Task: estimate the GGA-PBEsol result for a neutral Pt-on-Fe antisite in Fe2Pt3Ni3 (Pmmm) (32-atom cell).
Answer: density of states within about 0.4 eV of the Fermi level 0.975 states/eV per atom, spin polarisation near the Fermi level -39.20 %, net spin moment of the cell 33.96 μB and largest spin moment on one atom 3.105 μB

Task: estimate the r2SCAN-L result for MgY3O (C2/m).
Answer: density of states within about 0.4 eV of the Fermi level 0.669 states/eV per atom

Task: estimate the GGA-PBEsol result for P substituting for N (site 1 of 4) in TiNbW4N6 (Pmm2) (1 in 12).
Answer: density of states within about 0.4 eV of the Fermi level 0.406 states/eV per atom

Q: What does BEEF-vdW give for Mo<sub>4</sub>Nb<sub>3</sub> (R3m)?
A: The density of states within about 0.4 eV of the Fermi level is 0.588 states/eV per atom.